Simulation summary

clean Cu(111) vs. a-Si3N4 bearing 4.3 NH2/nm² and 4.3 NH/nm², initial uptake of tris(acetylacetonato)rhodium with no inhibitor, precursor partial pressure 10 Pa
functional: transition-state theory on r2SCAN+rVV10 (no better than guessing on published processes)
remark: this method missed its lab check on sticking probabilities; first steps on ideal surfaces, not a film's selectivity; one patch of a glass that a learned potential made; the slab has a lower form; this approach missed its lab check on selectivity; uptake on Cu(111) may be too high; uptake on Si3N4 may be too low
log10(R_Cu(111)/R_Si3N4) for uptake at 150 °C: 13.6
log10(R_Cu(111)/R_Si3N4) for uptake at 250 °C: 10.6
log10(R_Cu(111)/R_Si3N4) for uptake at 350 °C: 8.9